Calculated properties

1. a-GaZnO (Ga:Zn = 1:1), hydroxyl's O at interstitial H (charge +1): r²SCAN with half a core hole (remark: such values missed their lab check; a learned potential made the glass; some sites include a lasting rearrangement of the glass) onset energy of oxygen K-shell absorption (0.25 Mb crossing, 1 eV spectral broadening, calibrated with the measured ZnO peak, average of the 9 atoms with bonds to 1 Ga and 2 Zn) 533.98 eV, site-averaged O K-edge XANES onset energy (5 sites with 3 Zn nearest neighbors, 0.25 Mb cross-section criterion, 1 eV broadening, energy scale aligned with the measured ZnO peak) 534.04 eV, centre of gravity of the oxygen K-edge absorption spectrum over 528–548 eV, with 1 eV broadening and calibration to the measured peak of ZnO, averaged across 32 sites 540.30 eV, lowest O K-edge XAS centroid among 32 sites (528–548 eV window, 1 eV broadening, aligned to the experimental peak of ZnO) 539.84 eV, highest O K-edge XAS centroid among 32 sites (528–548 eV window, 1 eV broadening, aligned to the experimental peak of ZnO) 540.89 eV, dispersion (1 s.d.) of oxygen K-edge X-ray absorption centroids across 32 sites 0.27 eV
2. gas-phase dissociative ionization e⁻ + InMe(OtBu) → In(OtBu) + CH3⁺ + 2 e⁻: CCSD(T)//ωB97X-D3(BJ) (remark: not checked against measurements) thermochemical reaction threshold ΔE(0 K) 10.41 eV